zinc-blende silicon carbide, vacancy on the C sublattice, most stable geometry for each charge state; DFT-HSE06 (remark: not checked against measurements); relaxation volume for q = +2, EF at the VBM -0.5 Å³; ΔV_rel (q = +2, EF = EC) -1.3 Å³; rate of change of the formation energy with equibiaxial tensile strain in (001), charge +2, Fermi level at the top of the valence band 10 meV/%; strain coefficient of the formation energy for uniaxial stress along [110], tension positive, charge state q = +2, EF = VBM 5 meV/%